| Formula | Space group | Case | Functional | Result | experimental value |
|---|---|---|---|---|---|
| Ca$_{2}$AuIn | Fm-3m | - | PBE | V/N 26.4 Å³ per atom | - |
| dipotassium disilicate | R32 | gap: G0W0 | the Bethe-Salpeter equation (on r2SCAN's bands) | BSE binding energy of the lowest singlet exciton 1.255 eV; energy separation from S$_{1}$ to the first bright excitonic state 0.000 meV; E(first non-dark singlet) − E(S$_{1}$) 0.000 meV; total oscillator strength of the lowest bright exciton 0.96 per nm³; oscillator strength of the first bright exciton along its strongest polarization direction 1.4 per nm³; E(S$_{1}$) − E(T$_{1}$) 173.5 meV | - |
| InGa$_{3}$Se$_{6}$ | P1 | - | GW (G₀W₀@r2SCAN) | theoretical bandgap 2.25 eV | - |
| ZnNiO2 | R-3m | - | r2SCAN+U | maximum local magnetic moment 1.68 μB; volume magnetization μ$_{0M}$ 0.00 T; E(lowest non-FM order) − E(FM) -6.5 meV per magnetic atom | - |
| TlAsTe2 | R-3m | start: HSE06 | GW (G₀W₀@HSE06) | theoretical bandgap 0.44 eV | TlAsTe2 (amorphous): optical gap 0.62 eV (300 K) |
| Ba$_{2}$Ca(BO$_{3}$)$_{2}$ | R-3m | - | r2SCAN | crystal density 4.72 g/cm3; energy relative to the most stable decomposition products 5 meV/atom; cohesive energy E$_{c}$ 6.33 eV per atom | - |
| Li$_{2}$BaCdAs$_{2}$ | P2$_{1}$/c | - | r2SCAN+rVV10 | V/N 22.5 Å³ per atom | - |
| LiFe$_{3}$NiP$_{12}$ | R-3 | - | r2SCAN | formation energy -0.41 eV per atom | - |